Computed values

NbNdO4 in C2/c, #15 | r2SCAN | average Bader charge of Nd 2.30 e | average Bader charge of Nb 2.78 e | average Bader charge of O -1.27 e
AgCu2F5 in Cmcm | r2SCAN | energy above the ground-state hull 38 meV/atom | cohesive energy of the solid 3.52 eV per atom | crystallographic density D_x 5.36 g cm⁻³
Ge2IrLaNi in I-4m2, #119 | r2SCAN | volume-normalized absorption cross section of a small nanosphere in water (400–700 nm) 16 μm²/μm³ | volume-normalized absorption cross section of a small nanosphere in water (700–1350 nm) 8.0 μm²/μm³
C4TaZr3 in Cmmm, #65 | r2SCAN | mean atoms-in-molecules (AIM) basin volume for Zr 11.3 Å3 | mean atoms-in-molecules (AIM) basin volume for Ta 11.4 Å3 | mean atoms-in-molecules (AIM) basin volume for C 13.7 Å3
Ca2CuGa in P21/m, #11 | r2SCAN | interband part of Im ε(ω) at a photon energy of 3 eV 4.9 | interband part of Im ε(ω) at a photon energy of 5 eV 4.0
Ni4VZn in C2/m, #12 | r2SCAN | maximum ρλ over the transport axes 14.8 ×10⁻¹⁶ Ω m²
Al3AuIrNiZr3 in P-6, #174 | r2SCAN | ε_1 at 633 nm 0.62 | optical dielectric constant (imaginary part, 633 nm) 25
AsClO4Th in C2/m, #12 | HSE06 | calculated smallest valence-to-conduction band separation at the same k-point 5.67 eV | calculated electronic band gap E_g with SOC included 5.68 eV | calculated minimum direct band gap with spin-orbit coupling 5.68 eV
Cs2S14Sn in P21/c, #14 | r2SCAN+rVV10 | enthalpy of formation -0.42 eV per atom
K3Mg2NpS6 in C2/m, #12 | r2SCAN | maximum spin moment within an atomic sphere 2.39 Bohr magnetons
LiO2Sm in P21/c, #14 | r2SCAN | average electron effective mass 1.50 m₀
HoNiSn2 in Pnma | r2SCAN | average Bader charge of Ho 1.53 e | average Bader charge of Ni -0.74 e | average Bader charge of Sn -0.39 e